DFT results

Sr3HfTi2O9 (P4/mmm), at 2.5 GPa by GGA-PBEsol → effective mass of electrons 0.60 mₑ
Ti<sub>3</sub>HfO<sub>8</sub> (Cmmm), biaxially strained by +4.5% in the (010) plane by GGA-PBE (remark: doubtful) → effective mass of electrons 1.20 mₑ
Pb2Nb2O7 (Fd-3m), -0.8% biaxial strain in the (001) plane by GGA-PBE → effective mass of electrons 0.91 mₑ
M'-TaYO<sub>4</sub> (P2/c), biaxially strained by -3.6% in the (001) plane by GGA-PBEsol (remark: doubtful) → effective mass of electrons 1.91 mₑ
SnAg<sub>2</sub>Cl<sub>6</sub> (P4/mnc) by rSCAN → effective mass of electrons 0.47 mₑ
MgPb<sub>2</sub>Br<sub>6</sub> (P-3m1) by PW91 → effective mass of electrons 0.55 mₑ
Rb3Ge3Br2ClI6 (Cm), +1.5% biaxial strain in the (001) plane by GGA-PBE → effective mass of electrons 0.07 mₑ
InGaCu<sub>2</sub>O<sub>4</sub> (P-3m1) by GGA-PBEsol → effective mass of electrons 0.48 mₑ
CaSrAsI (Pmm2), under biaxial strain of +1% in the (001) plane, other dimensions fixed by optB88-vdW → effective mass of electrons 0.27 mₑ
Ge5Si3 (R3m), +0.75% uniaxial strain along [0001] by LAK → effective mass of electrons 0.18 mₑ
AlAgKF<sub>5</sub> (Pmmm) by GGA-PBEsol → effective mass of electrons 0.65 mₑ
SnGeSi2O8 (P2/m), -0.75% biaxial strain in the (001) plane by DFT-LDA → effective mass of electrons 0.33 mₑ
TiO<sub>2</sub> (P6<sub>2</sub>22), biaxially strained by +1% in the (10-10) plane by optB88-vdW → effective mass of electrons 1.21 mₑ; vs expt.: unstrained TiO2 (anatase, I41/amd): electron mass = 1 m_e (single crystal)
Ga3SeS2 (C2/m), -0.8% biaxial strain in the (010) plane by DFT-LDA → effective mass of electrons 0.14 mₑ
NiCs<sub>2</sub>O<sub>2</sub> (I4/mmm), under biaxial strain of -2.4% in the (001) plane, other dimensions fixed by GGA-PBEsol → effective mass of electrons 3.63 mₑ
spinel Al<sub>2</sub>ZnS<sub>4</sub>, +1.6% strain along [110], no Poisson relaxation by GGA-PBE → effective mass of electrons 0.29 mₑ
Cd4SSeTe2 (No. 111) by GLLB-SC → effective mass of electrons 0.10 mₑ
α-quartz GeO<sub>2</sub> (P3<sub>2</sub>21), biaxially strained by +2% in the (0001) plane by revPBE → effective mass of electrons 0.43 mₑ
AlIn<sub>2</sub>Cu<sub>3</sub>O<sub>6</sub> (C2/m) by GGA-PBE → effective mass of electrons 0.52 mₑ
Sn<sub>3</sub>GeSi<sub>2</sub>N<sub>8</sub> (Pm) by r²SCAN → effective mass of electrons 0.26 mₑ
Hf<sub>2</sub>SrBaO<sub>6</sub> (P4/mmm), biaxially strained by +1.6% in the (110) plane by GGA-PBEsol → effective mass of electrons 0.47 mₑ
SnGeSe<sub>2</sub> (Pmc2<sub>1</sub>) by DFT-LDA (remark: doubtful) → effective mass of electrons 0.24 mₑ
InGa<sub>5</sub>N<sub>6</sub> (R3) by GGA-PBEsol → effective mass of electrons 0.14 mₑ
SnSi<sub>5</sub>C<sub>6</sub> (Cm), +1.5% [001] uniaxial strain by GGA-PBE → effective mass of electrons 0.40 mₑ
GaIn<sub>7</sub>N<sub>8</sub> (P3m1) by LAK → effective mass of electrons 0.06 mₑ
BaSrZr2O6 (P4/mmm), -1.6% biaxial strain in the (110) plane by GGA-PBE → effective mass of electrons 0.49 mₑ
TiHf<sub>2</sub>GeO<sub>8</sub> (P2), +1.5% [001] uniaxial strain by GLLB-SC (remark: doubtful) → effective mass of electrons 1.73 mₑ
ZrSnO<sub>3</sub> (P4mm) by r²SCAN+rVV10 → effective mass of electrons 0.33 mₑ
LaScO3 (P3m1) by r²SCAN+rVV10 → effective mass of electrons 0.99 mₑ
Cd3Zn3S5Se (P3m1) by r²SCAN → effective mass of electrons 0.16 mₑ
rhombohedral Al4C3 (R-3m), +3% biaxial strain in the (0001) plane by DFT-LDA (remark: doubtful) → effective mass of electrons 0.32 mₑ
NaLiSbNbS<sub>6</sub> (R3) by GGA-PBE → effective mass of electrons 0.34 mₑ